First-principles data

- intermetallic SrPtAl in #189, lattice parameters set to CaPtAl values: hybrid DFT (HSE06) calculated band-gap energy 0.00 eV